Q: What does r²SCAN + spin-orbit coupling give for positive charge carriers (holes) in Ba2Cu2O5 (barium copper oxide) (Pna2_1, orthorhombic) (remark: The undoped crystal's own electrons and holes change the coefficient by 10 μV/K or more up to 10¹⁹ per cm³ at 900 K, and the second set's often at heavier doping and lower temperature too. Those values, of which some even have their sign reversed, hang on the gap, and on giving electrons and holes the same relaxation time. r2SCAN usually makes a gap too narrow. HSE06 gives these bands a gap of 2.54 eV; The holes are so heavy that they may hop rather than move in bands, which the calculation assumes)?
A: The 600 K Seebeck coefficient when doped to 1e+18 carriers per cubic centimeter is 850 μV/K, the 600 K Seebeck coefficient when doped to 1e+19 carriers per cubic centimeter is 652 μV/K, the 600 K Seebeck coefficient when doped to 1e+20 carriers per cubic centimeter is 453 μV/K and the 600 K Seebeck coefficient when doped to 1e+21 carriers per cubic centimeter is 255 μV/K.

Task: estimate the r²SCAN+rVV10 and r²SCAN result for Ba2AuP (barium gold phosphide) (R3m, rhombohedral).
Answer: maximum thickness-shear-mode (TSM) coupling coefficient k² 0.5 %, largest effective e31 of a substrate-clamped film 0.14 C m⁻² and max. energy harvesting FoM 0.16 GPa

Task: estimate the r2SCAN result for BiScO4 (bismuth scandium oxide) (P2/c, monoclinic).
Answer: electron Fröhlich coupling constant 1.21, polaronic binding energy of a conduction electron 85 meV, electron polaron effective mass 0.53 m_0 and average LO phonon energy 69 meV

Task: estimate the r2SCAN result for Cu3VTe3S (R3m, rhombohedral).
Answer: ordinary index of refraction no (E ⊥ c) 3.128 and index of refraction for c-polarized light 2.977

Task: estimate the r²SCAN+U result for Cu2NiO4 (copper nickel oxide) (C2/c, monoclinic) (at 600 K).
Answer: lattice thermal conductivity 4.0 W/m·K, phonon thermal conductivity of the isotopically pure crystal 4.0 W/m·K, lattice thermal conductivity at a crystallite size of 100 nm 3.3 W/m·K, phononic thermal diffusivity 1.0 mm²/s, CV 3.94 MJ/(m³ K) and specific-heat-weighted anharmonic phonon linewidth in percent of frequency 4.7

Task: estimate the r2SCAN result for Ba3Al2Si2 (barium aluminum silicide) (Immm, orthorhombic).
Answer: average on-site force constant of Ba 51 N/m, average on-site force constant of Al 96 N/m and average on-site force constant of Si 76 N/m

Q: What does HSE06 + spin-orbit coupling give for holes in La3YO6 (Ia-3)?
A: The 600 K Seebeck coefficient when doped to 1e+18 carriers per cubic centimeter is 681 μV/K, the 600 K Seebeck coefficient when doped to 1e+19 carriers per cubic centimeter is 483 μV/K, the 600 K Seebeck coefficient when doped to 1e+20 carriers per cubic centimeter is 290 μV/K and the 600 K Seebeck coefficient when doped to 1e+21 carriers per cubic centimeter is 124 μV/K.

Q: What does r²SCAN + spin-orbit coupling give for positive charge carriers (holes) in CaYAlO4 (calcium yttrium aluminum oxide) (I4mm, tetragonal)?
A: The peak relaxation-time-normalized power factor at 300 K is 9.9 ×10¹⁰ W/(m K² s), the peak relaxation-time-normalized power factor at 600 K is 26 ×10¹⁰ W/(m K² s) and the peak relaxation-time-normalized power factor at 900 K is 48 ×10¹⁰ W/(m K² s).

Task: estimate the r²SCAN+U result for MgNiGeO4 (Imma, orthorhombic) (at 600 K).
Answer: lattice thermal conductivity 14 W/m·K, phonon thermal conductivity of the isotopically pure crystal 15 W/m·K, lattice thermal conductivity at a crystallite size of 100 nm 8.6 W/m·K, phononic thermal diffusivity 3.8 mm²/s, CV 3.78 MJ/(m³ K) and specific-heat-weighted anharmonic phonon linewidth in percent of frequency 2.1

Task: estimate the r2SCAN result for Zr2Al4C5 (zirconium aluminum carbide) (R-3m, rhombohedral).
Answer: one-dimensional rms displacement of Zr atoms at 0 K 0.032 Å, one-dimensional rms displacement of Al atoms at 0 K 0.045 Å and one-dimensional rms displacement of C atoms at 0 K 0.052 Å

Q: What does r2SCAN give for KLiSi2O5 (P2_1, monoclinic)?
A: The max. phonon frequency is 1170 cm-1, the highest long-wavelength LO phonon frequency ωLO is 1170 cm-1, the mean phonon frequency is 476 cm-1, the θD (from mean phonon frequency) is 913 K, the largest frequency gap in the phonon band structure is 140 cm-1 and the zero-point energy is 88.5 meV atom⁻¹.

Q: What does HSE06 give for LaYS3 (lanthanum yttrium sulfide) (Pnma, orthorhombic)?
A: The high-frequency relative permittivity is 5.89, the refractive index n is 2.43, the double refraction is 0.072, the sub-bandgap reflectance is 0.173 and the optical polarizability is 18.5 Å³ per formula unit.

Task: estimate the r2SCAN result for AgIn(SO4)2 (C2/m, monoclinic).
Answer: average phonon frequency of the Ag atoms 70 cm-1, average phonon frequency of the In atoms 164 cm-1, average phonon frequency of the S atoms 682 cm-1 and average phonon frequency of the O atoms 505 cm-1

Q: What does r2SCAN give for Mg3FeAl9Si5 (P-62m)?
A: The one-dimensional rms displacement of Mg atoms at 0 K is 0.064 Å, the one-dimensional rms displacement of Fe atoms at 0 K is 0.036 Å, the one-dimensional rms displacement of Al atoms at 0 K is 0.057 Å and the one-dimensional rms displacement of Si atoms at 0 K is 0.053 Å.

Q: What does PBEsol give for Sc5Rh4Si10 (scandium rhodium silicide) (P4/mbm, tetragonal)?
A: The critical temperature Tc (Coulomb pseudopotential μ* = 0.10) is 7.4 K and the critical temperature Tc (Coulomb pseudopotential μ* = 0.16) is 4.3 K.

Task: estimate the r2SCAN result for Nd4O4Se3 (Amm2, orthorhombic).
Answer: constant-volume specific heat capacity at 298 K 0.275 J/g·K